Calculations on AgIBr₂ (No. 12) with r2SCAN+rVV10 yield a theoretical band gap of 0.6 eV.